Simulation summary

Cs2NpBr6 (Fm-3m), (111) surface, 12.7 Å film
functional: r²SCAN
remark: doubtful: it includes the strain energy of another functional's geometry
surface formation energy: -0.06 J/m²

ordered Sr$_{3}$Al$_{1.5}$Ga$_{0.5}$As$_{4}$ (No. 1)
functional: HSE06
mixing energy relative to Sr$_{3}$Ga$_{2}$As$_{4}$ and Sr$_{3}$Al$_{2}$As$_{4}$ in the C2/c structure: 0.141 meV atom⁻¹